First-principles data

DFT-HSE06 predicts that ScBr2F (Immm, orthorhombic) has a calculated least direct gap of 4.23 eV.
DFT-HSE06 predicts that alpha-PbF2 (Pnma, orthorhombic) has a calculated least direct gap of 5.83 eV. Experimentally, PbF2 (CaF2 type, Fm-3m) has a band gap of 5.0 eV (approximate).